DFT results

At the rev-vdW-DF2 level, the neutral point defect Cu_i in WMoSeTe3 in P3m1, No. 156 (24-atom cell, μi = μi(pure element)) shows a defect formation enthalpy ΔHf of 1.5 eV.